First-principles data

zirconium substituting for aluminum at the Σ5 (310)[001] symmetric tilt grain boundary in θ-CuAl2 (Al substitutional site, 1.3 Å off the boundary plane, 1 solute/0.91 nm²) was studied in r2SCAN meta-GGA (remark: not checked against measurements), where its energy of the segregated solute minus that of the solute on a substitutional site in bulk CuAl2 equals -0.28 eV.